Relaxed structures from a DFT study of CH2CH2I adsorbed on Rh(111) precovered with 3.0 PF3 per nm²

They can include metastable forms and reference structures, such as a clean host or a free molecule. Learned potentials proposed many of the starting structures, and made any amorphous part.

A slab (C2F9H4IP3Rh64), relaxed in rev-vdW-DF2 with the first 32 atoms held:
83
Lattice="10.7803 0 0 -5.3901 9.336 0 0 0 25" pbc="T T F"
Rh 0 1.556 6
Rh 2.695 1.556 6
Rh 5.39 1.556 6
Rh 8.085 1.556 6
Rh -1.347 3.89 6
Rh 1.347 3.89 6
Rh 4.043 3.89 6
Rh 6.738 3.89 6
Rh -2.695 6.224 6
Rh 0 6.224 6
Rh 2.695 6.224 6
Rh 5.39 6.224 6
Rh -4.043 8.558 6
Rh -1.348 8.558 6
Rh 1.348 8.558 6
Rh 4.043 8.558 6
Rh 1.347 0.778 8.2
Rh 4.043 0.778 8.2
Rh 6.738 0.778 8.2
Rh 9.433 0.778 8.2
Rh 0 3.112 8.2
Rh 2.695 3.112 8.2
Rh 5.39 3.112 8.2
Rh 8.085 3.112 8.2
Rh -1.347 5.446 8.2
Rh 1.347 5.446 8.2
Rh 4.043 5.446 8.2
Rh 6.738 5.446 8.2
Rh -2.695 7.78 8.2
Rh 0 7.78 8.2
Rh 2.695 7.78 8.2
Rh 5.39 7.78 8.2
Rh 2.687 0.005 10.376
Rh 5.393 0.001 10.361
Rh 10.771 0.003 10.368
Rh -1.348 2.334 10.369
Rh 1.338 2.346 10.372
Rh 4.036 2.346 10.373
Rh 6.729 2.34 10.358
Rh -2.697 4.669 10.355
Rh 0.002 4.675 10.388
Rh 2.692 4.671 10.373
Rh 5.377 4.674 10.395
Rh -1.352 7.001 10.366
Rh 1.349 6.996 10.38
Rh 4.041 6.997 10.384
Rh 6.729 7.003 10.37
Rh 2.7 9.331 10.373
Rh 5.413 1.542 12.533
Rh -1.379 3.909 12.522
Rh 6.752 3.874 12.519
Rh -2.701 6.225 12.522
Rh 2.689 6.262 12.531
Rh -4.027 8.556 12.517
Rh -1.359 8.573 12.514
Rh 1.326 8.566 12.526
Rh 2.69 1.507 12.554
Rh -0.026 1.556 12.592
Rh 8.065 1.564 12.6
Rh 1.298 3.908 12.556
Rh 4.07 3.898 12.563
Rh 4.035 8.568 12.6
Rh -0.015 6.242 12.707
Rh 5.403 6.227 12.703
P 9.422 0.821 14.453
I 2.628 3.072 14.673
P 5.565 6.177 14.838
P -0.12 6.33 14.839
F 8.319 0.041 15.331
F -0.123 0.251 15.327
H 5.745 0.678 15.308
F 9.313 2.179 15.319
F 5.913 4.809 15.552
F -0.764 5.131 15.635
F 6.641 7.06 15.576
F -0.907 7.498 15.554
F 1.217 6.44 15.669
F 4.317 6.553 15.723
C 5.623 1.38 16.139
H 6.379 2.163 16.225
H 3.871 0.469 16.915
C 4.614 1.264 17.004
H 4.502 1.949 17.848

A slab (C2F9H4IP3Rh64), relaxed in rev-vdW-DF2 with the first 32 atoms held:
83
Lattice="10.7803 0 0 -5.3901 9.336 0 0 0 25" pbc="T T F"
Rh 0 1.556 6
Rh 2.695 1.556 6
Rh 5.39 1.556 6
Rh 8.085 1.556 6
Rh -1.347 3.89 6
Rh 1.347 3.89 6
Rh 4.043 3.89 6
Rh 6.738 3.89 6
Rh -2.695 6.224 6
Rh 0 6.224 6
Rh 2.695 6.224 6
Rh 5.39 6.224 6
Rh -4.043 8.558 6
Rh -1.348 8.558 6
Rh 1.348 8.558 6
Rh 4.043 8.558 6
Rh 1.347 0.778 8.2
Rh 4.043 0.778 8.2
Rh 6.738 0.778 8.2
Rh 9.433 0.778 8.2
Rh 0 3.112 8.2
Rh 2.695 3.112 8.2
Rh 5.39 3.112 8.2
Rh 8.085 3.112 8.2
Rh -1.347 5.446 8.2
Rh 1.347 5.446 8.2
Rh 4.043 5.446 8.2
Rh 6.738 5.446 8.2
Rh -2.695 7.78 8.2
Rh 0 7.78 8.2
Rh 2.695 7.78 8.2
Rh 5.39 7.78 8.2
Rh 2.688 0.018 10.376
Rh 5.385 0.006 10.362
Rh 10.775 0.005 10.365
Rh 1.328 2.339 10.399
Rh 4.058 2.331 10.407
Rh 6.729 2.338 10.361
Rh 9.426 2.33 10.391
Rh 0.002 4.675 10.383
Rh 2.688 4.663 10.363
Rh 5.379 4.674 10.381
Rh 8.084 4.665 10.351
Rh -1.352 7.01 10.364
Rh 1.337 7.008 10.392
Rh 4.043 6.998 10.378
Rh 6.732 7.006 10.366
Rh 2.691 9.329 10.354
Rh 8.082 1.575 12.534
Rh -1.381 3.9 12.519
Rh 1.29 3.915 12.544
Rh 4.072 3.916 12.542
Rh 6.749 3.898 12.502
Rh -2.704 6.226 12.521
Rh 2.686 6.253 12.523
Rh 1.355 8.542 12.538
Rh 4.038 8.537 12.505
Rh -4.035 8.554 12.515
Rh -1.383 8.568 12.507
Rh 2.693 1.533 12.578
Rh -0.034 1.522 12.729
Rh 5.392 1.542 12.69
Rh -0.034 6.24 12.704
Rh 5.404 6.227 12.708
C 6.701 0.81 14.411
H 7.62 1.385 14.648
H 1.452 9.066 14.641
I 2.67 3.33 14.699
P -0.229 1.151 14.826
C 5.466 1.425 14.788
P 5.571 6.176 14.832
P -0.224 6.355 14.822
H 4.667 0.789 15.178
H 5.516 2.429 15.218
F 9.562 0.035 15.387
F -0.973 7.58 15.503
F 6.055 4.85 15.561
F -0.942 5.213 15.641
F 6.537 7.166 15.595
F 1.008 0.717 15.714
F 1.089 6.441 15.706
F 4.288 6.42 15.724
F -0.742 2.319 15.765

A slab (C2F9H4IP3Rh64), relaxed in rev-vdW-DF2 with the first 32 atoms held:
83
Lattice="10.7803 0 0 -5.3901 9.336 0 0 0 25" pbc="T T F"
Rh 0 1.556 6
Rh 2.695 1.556 6
Rh 5.39 1.556 6
Rh 8.085 1.556 6
Rh -1.347 3.89 6
Rh 1.347 3.89 6
Rh 4.043 3.89 6
Rh 6.738 3.89 6
Rh -2.695 6.224 6
Rh 0 6.224 6
Rh 2.695 6.224 6
Rh 5.39 6.224 6
Rh -4.043 8.558 6
Rh -1.348 8.558 6
Rh 1.348 8.558 6
Rh 4.043 8.558 6
Rh 1.347 0.778 8.2
Rh 4.043 0.778 8.2
Rh 6.738 0.778 8.2
Rh 9.433 0.778 8.2
Rh 0 3.112 8.2
Rh 2.695 3.112 8.2
Rh 5.39 3.112 8.2
Rh 8.085 3.112 8.2
Rh -1.347 5.446 8.2
Rh 1.347 5.446 8.2
Rh 4.043 5.446 8.2
Rh 6.738 5.446 8.2
Rh -2.695 7.78 8.2
Rh 0 7.78 8.2
Rh 2.695 7.78 8.2
Rh 5.39 7.78 8.2
Rh 8.081 0.003 10.362
Rh 10.779 -0.001 10.365
Rh -1.348 2.338 10.367
Rh 1.345 2.336 10.364
Rh 4.032 2.336 10.383
Rh 6.727 2.337 10.355
Rh 0.002 4.672 10.372
Rh 2.692 4.67 10.378
Rh 5.377 4.671 10.375
Rh 8.074 4.68 10.374
Rh -1.35 7 10.368
Rh 1.344 7.011 10.379
Rh 4.037 6.999 10.352
Rh 6.732 7.008 10.383
Rh -2.7 9.331 10.393
Rh -0.009 9.333 10.398
Rh 2.687 1.548 12.526
Rh 5.381 1.564 12.525
Rh 8.055 1.573 12.517
Rh 6.745 3.882 12.518
Rh 0.013 6.224 12.535
Rh 2.685 6.22 12.521
Rh 5.367 6.228 12.515
Rh 4.03 8.566 12.5
Rh -0.017 1.567 12.581
Rh -1.369 3.885 12.6
Rh 1.328 3.889 12.599
Rh -2.722 6.204 12.565
Rh -4.114 8.586 12.645
Rh -1.358 8.566 12.57
Rh 4.04 3.887 12.707
Rh 1.366 8.569 12.72
P -0.052 3.147 14.443
C -4.6 8.477 14.705
P 4.15 3.941 14.84
I -1.796 7.173 14.827
P 1.649 8.664 14.835
H 5.621 7.543 14.885
H -5.269 9.33 14.915
F 1.105 2.41 15.321
F -1.238 2.483 15.322
F 0.005 4.482 15.357
F 5.46 4.497 15.54
F 3.017 9.13 15.475
H 2.495 0.206 15.579
C -3.418 8.579 15.594
F 6.095 0.255 15.705
F 4.044 2.599 15.666
F 3.116 4.789 15.674
F 1.488 7.348 15.698
H -3.561 8.2 16.617

A slab (C2F9H4IP3Rh64), relaxed in rev-vdW-DF2 with the first 32 atoms held:
83
Lattice="10.7803 0 0 -5.3901 9.336 0 0 0 25" pbc="T T F"
Rh 0 1.556 6
Rh 2.695 1.556 6
Rh 5.39 1.556 6
Rh 8.085 1.556 6
Rh -1.347 3.89 6
Rh 1.347 3.89 6
Rh 4.043 3.89 6
Rh 6.738 3.89 6
Rh -2.695 6.224 6
Rh 0 6.224 6
Rh 2.695 6.224 6
Rh 5.39 6.224 6
Rh -4.043 8.558 6
Rh -1.348 8.558 6
Rh 1.348 8.558 6
Rh 4.043 8.558 6
Rh 1.347 0.778 8.2
Rh 4.043 0.778 8.2
Rh 6.738 0.778 8.2
Rh 9.433 0.778 8.2
Rh 0 3.112 8.2
Rh 2.695 3.112 8.2
Rh 5.39 3.112 8.2
Rh 8.085 3.112 8.2
Rh -1.347 5.446 8.2
Rh 1.347 5.446 8.2
Rh 4.043 5.446 8.2
Rh 6.738 5.446 8.2
Rh -2.695 7.78 8.2
Rh 0 7.78 8.2
Rh 2.695 7.78 8.2
Rh 5.39 7.78 8.2
Rh 1.335 2.341 10.349
Rh 1.345 7.004 10.349
Rh 0.001 0.002 10.367
Rh 5.38 0.009 10.354
Rh 8.081 0.002 10.366
Rh 4.041 2.337 10.371
Rh 6.75 2.334 10.393
Rh 9.425 2.341 10.39
Rh -0.012 4.68 10.397
Rh 2.692 4.666 10.372
Rh 5.381 4.655 10.388
Rh 8.07 4.673 10.365
Rh -4.041 7.01 10.389
Rh -1.346 6.99 10.392
Rh 4.043 6.994 10.357
Rh -2.7 9.333 10.364
Rh 5.368 1.54 12.519
Rh 0.005 1.573 12.522
Rh 2.68 1.558 12.512
Rh 1.32 3.866 12.511
Rh 2.692 6.238 12.54
Rh 5.343 6.248 12.506
Rh 4.053 8.548 12.501
Rh -1.353 8.585 12.509
Rh 1.32 8.567 12.516
Rh -1.355 3.897 12.573
Rh 6.699 3.869 12.552
Rh -2.696 6.252 12.551
Rh 8.088 1.52 12.73
Rh 4.009 3.877 12.708
Rh 0.019 6.238 12.714
Rh -4.047 8.582 12.715
C 1.279 6.948 14.449
I 7.852 4.774 14.725
H 2.286 6.518 14.65
H 1.254 8.03 14.675
P 8.313 1.161 14.825
P 3.817 3.773 14.827
C 0.129 6.194 14.828
P -3.909 8.708 14.838
H 0.264 5.171 15.191
H -0.713 6.74 15.258
F 3.379 9.078 15.387
F 2.382 3.735 15.508
F 1.119 0.709 15.599
F 4.448 2.579 15.644
F -2.518 8.457 15.563
F 9.322 2.007 15.703
F 4.397 4.954 15.713
F 6.014 7.728 15.735
F 7.051 1.317 15.77

A slab (C2F9H4IP3Rh64), relaxed in rev-vdW-DF2 with the first 32 atoms held:
83
Lattice="10.7803 0 0 -5.3901 9.336 0 0 0 25" pbc="T T F"
Rh 0 1.556 6
Rh 2.695 1.556 6
Rh 5.39 1.556 6
Rh 8.085 1.556 6
Rh -1.347 3.89 6
Rh 1.347 3.89 6
Rh 4.043 3.89 6
Rh 6.738 3.89 6
Rh -2.695 6.224 6
Rh 0 6.224 6
Rh 2.695 6.224 6
Rh 5.39 6.224 6
Rh -4.043 8.558 6
Rh -1.348 8.558 6
Rh 1.348 8.558 6
Rh 4.043 8.558 6
Rh 1.347 0.778 8.2
Rh 4.043 0.778 8.2
Rh 6.738 0.778 8.2
Rh 9.433 0.778 8.2
Rh 0 3.112 8.2
Rh 2.695 3.112 8.2
Rh 5.39 3.112 8.2
Rh 8.085 3.112 8.2
Rh -1.347 5.446 8.2
Rh 1.347 5.446 8.2
Rh 4.043 5.446 8.2
Rh 6.738 5.446 8.2
Rh -2.695 7.78 8.2
Rh 0 7.78 8.2
Rh 2.695 7.78 8.2
Rh 5.39 7.78 8.2
Rh -1.35 2.34 10.361
Rh 1.34 2.342 10.367
Rh 4.036 2.341 10.367
Rh 6.734 2.336 10.361
Rh -2.698 4.676 10.362
Rh -0.002 4.683 10.39
Rh 2.692 4.678 10.372
Rh 5.381 4.675 10.39
Rh -1.349 6.999 10.369
Rh 1.346 7 10.379
Rh 4.034 7.013 10.383
Rh 6.734 6.997 10.365
Rh -2.7 9.335 10.376
Rh 0.006 9.334 10.365
Rh 2.695 9.328 10.378
Rh 5.382 9.331 10.373
Rh 5.408 1.549 12.533
Rh -0.029 1.563 12.519
Rh 8.068 1.585 12.519
Rh -1.357 3.877 12.523
Rh 2.7 6.246 12.529
Rh -4.036 8.57 12.517
Rh -1.364 8.566 12.516
Rh 1.332 8.576 12.526
Rh 2.696 1.504 12.553
Rh 1.301 3.904 12.555
Rh 4.053 3.898 12.556
Rh 6.738 3.883 12.593
Rh -2.711 6.225 12.593
Rh 5.391 6.223 12.601
Rh -0.01 6.242 12.705
Rh 4.041 8.573 12.707
P 6.713 5.41 14.457
I 2.631 3.068 14.668
P -0.023 6.383 14.841
P 4.119 8.742 14.841
H 5.717 0.66 15.271
F 7.857 4.656 15.315
F 6.82 6.767 15.325
F 5.52 4.81 15.36
F 0.002 0.04 15.528
F 8.427 0.281 15.587
F 1.251 6.962 15.577
F -1.096 7.261 15.59
F -0.166 5.074 15.708
F 4.007 7.457 15.739
C 5.533 1.305 16.139
H 6.223 2.14 16.275
H 3.844 0.226 16.838
C 4.527 1.066 16.981
H 4.354 1.698 17.855
